Simulation summary

InClF2 (Imma)
functional: G₀W₀@r2SCAN (with r2SCAN's spin-orbit coupling added)
smallest direct bandgap in single-shot GW (G₀W₀) with spin–orbit effects: 4.78 eV
calculated E$_g$,dir − E$_g$ (G0W0+SOC): 0.04 eV

Zn$_3$TeSe$_2$ (P3m1)
functional: DFT (r2SCAN)
magnetic moment per atom: 0.00 μB per atom

GaZr2SbTe2 (P-4m2), (001) surface
functional: DFT (r2SCAN)
γ$_{surf}$: 0.24 J m⁻²

Ba$_2$SiS$_4$ (barium thiosilicate) (Pnma)
functional: r2SCAN+rVV10
volume per atom: 25.9 Å^3/atom